DFT results

r²SCAN predicts that beryllium silicate (I-42d) (temperature: 1000) has a lattice thermal conductivity along c at 1000 K by the Boltzmann equation in r2SCAN of 18.25 W/(m K).